{"compound": "gaseous RuFCl2", "system": "name: dichlorofluororuthenium", "method": "CCSD(T)//ωB97X-D3(BJ)", "remark": "not checked against measurements; a ground state's spin is unsure", "adiabatic ionisation potential (AIP) [eV]": 9.86}
{"compound": "gaseous SiHBrI", "system": "name: bromoiodosilyl radical", "method": "B2GP-PLYP-D3(BJ)//ωB97X-D3(BJ)", "adiabatic ionisation potential (AIP) [eV]": 7.45}
{"compound": "gaseous RuF2Cl", "system": "name: chlorodifluororuthenium", "method": "CCSD(T)//ωB97X-D3(BJ)", "remark": "not checked against measurements; a ground state's spin is unsure", "adiabatic ionisation potential (AIP) [eV]": 10.27}
{"compound": "gaseous Mg(NMe2)(OH)", "system": "name: (dimethylamido)(hydroxo)magnesium", "method": "CCSD(T)//ωB97X-D3(BJ)", "remark": "not checked against measurements; a structure keeps a stray imaginary mode", "adiabatic ionisation potential (AIP) [eV]": 7.42}
{"compound": "gaseous AuF2", "system": "name: gold difluoride", "method": "ωB97M-V//ωB97X-D3(BJ)", "remark": "not checked against measurements", "adiabatic ionisation potential (AIP) [eV]": 12.05, "E(neutral) − E(anion) with both at the neutral equilibrium geometry [eV]": 4.07, "anion vertical detachment energy [eV]": 4.45}
{"compound": "gaseous CFCl3", "system": "name: trichlorofluoromethane", "method": "ωB97M-V//ωB97X-D3(BJ)", "remark": "not checked against measurements", "adiabatic ionization energy (AIE) with the cation as a loose complex of fragments [eV]": 11.15, "adiabatic EA with a considerably stretched optimized anion [eV]": 0.82, "vertical detachment energy (VDE) of the highly stretched anion [eV]": 2.95}
{"compound": "gaseous GeCl3Br", "system": "name: bromotrichlorogermane", "method": "B2GP-PLYP-D3(BJ)//ωB97X-D3(BJ)", "remark": "not checked against measurements", "adiabatic ionisation potential (AIP) [eV]": 10.83, "E(neutral) − E(anion) with both at the neutral equilibrium geometry [eV]": 0.82, "electron affinity (adiabatic) [eV]": 2.00, "anion vertical detachment energy [eV]": 3.45}
{"compound": "gaseous GeFBr", "system": "name: bromofluorogermylene", "method": "CCSD(T)//ωB97X-D3(BJ)", "remark": "not checked against measurements", "adiabatic ionisation potential (AIP) [eV]": 10.40, "E(neutral) − E(anion) with both at the neutral equilibrium geometry [eV]": 1.01, "electron affinity (adiabatic) [eV]": 1.23, "anion vertical detachment energy [eV]": 1.46}